The (10-12) surface of In2BiAs2 (space group P-6m2) was studied in r2SCAN+rVV10, where its surface energy equals 0.47 J m-2.
a (2-1-16)-oriented TiNa2F6 surface (space group R3) was studied in r2SCAN (remark: perhaps lowered by a distortion), where its surface energy equals 0.33 J m-2.
a (010)-oriented Cu3K2Se3 surface (space group Cmc21) was studied in r2SCAN+rVV10, where its surface energy equals 0.31 J m-2.
Within r2SCAN, the (11-21) surface of Cr3C2N (space group P-62m) (no spin) is found to have a surface energy of 3.45 J m-2.
Within r2SCAN, a (10-11)-oriented CaTe surface (space group P63/mmc) (remark: may be polar) is found to have a surface energy of 0.61 J m-2.
Within r2SCAN+rVV10, a (111)-oriented Sr4Sb2Se surface (space group Cc) (remark: may be polar) is found to have a surface energy of 0.71 J m-2.
Within r2SCAN, a (10-11)-oriented WB3 surface (space group P-3m1) is found to have a surface energy of 3.29 J m-2.
a (112)-oriented SnTiCd2O6 surface (space group P21/c) was studied in r2SCAN, where its surface energy equals 1.17 J m-2.
Within r2SCAN, a (210)-oriented A15 Ta3Ge surface (space group Pm-3n) is found to have a surface energy of 2.30 J m-2.
a (011)-oriented PdCr surface (space group Cmcm) was studied in r2SCAN, where its surface energy equals 1.64 J m-2.
The (110) surface of LuNi7O12 (space group Im-3) was studied in r2SCAN, where its surface energy equals 1.73 J m-2.
Within r2SCAN+rVV10, a (110)-oriented V3InO9 surface (space group C2/m) is found to have a surface energy of 0.83 J m-2.
a (01-14)-oriented InTl3Sb2Te2Se4 surface (space group P-3m1) was studied in r2SCAN, where its surface energy equals 0.21 J m-2.
a (213)-oriented Mo3Sb5Te2 surface (space group I4/mmm) was studied in r2SCAN+rVV10 (remark: may be polar), where its surface energy equals 1.36 J m-2.
Within r2SCAN, a (210)-oriented WV2Ti surface (space group Fm-3m) is found to have a surface energy of 2.68 J m-2.
Within r2SCAN+rVV10, a (310)-oriented cubic perovskite Rh3YB surface is found to have a surface energy of 2.67 J m-2.
a (100)-oriented IrLuSi3 surface (space group I4mm) was studied in r2SCAN, where its surface energy equals 1.29 J m-2.
a (10-17)-oriented ScInB2O6 surface (space group R-3) was studied in r2SCAN, where its surface energy equals 1.19 J m-2.
a (013)-oriented Mo3C2 surface (space group Fddd) was studied in r2SCAN, where its surface energy equals 1.69 J m-2.
a (20-21)-oriented GaLuO3 surface (space group P63/mmc) was studied in r2SCAN (remark: may be polar), where its surface energy equals 1.30 J m-2.
a (11-2)-oriented VTi5C4 surface (space group C2/m) was studied in r2SCAN, where its surface energy equals 1.83 J m-2.
Within r2SCAN, the (120) surface of Lu4Sc9Si2S11 (space group P-1) is found to have a surface energy of 0.71 J m-2.
a (001)-oriented BiHf surface (space group P4/nmm) was studied in r2SCAN+D4, where its surface energy equals 0.18 J m-2.
a (0001)-oriented Ta2HfAs2Se surface (space group P-6m2) was studied in r2SCAN, where its surface energy equals 1.49 J m-2.